First-principles data

crystal  space group  system  method  remark  result
La2Sc  R32  -  BEEF-vdW  -  average DOS within approximately ±0.2 eV of the Fermi level 1.705 states/eV per atom
Pt7Sn  Fm-3m, #225  -  HSE12  -  average DOS within approximately ±0.4 eV of the Fermi level 0.685 states/eV per atom
CdHg2Te3  F222  -  Stillinger-Weber (force field)  doubtful: it relaxed to a cell whose proportions differ from the given one's by over 8%  volume 28.2 Å3/atom
NbSn2  I4/mcm  (101) surface, 8.6 Å film  HSE06 hybrid DFT  doubtful: it includes the strain energy of another functional's geometry  E_surf 1.06 J/m^2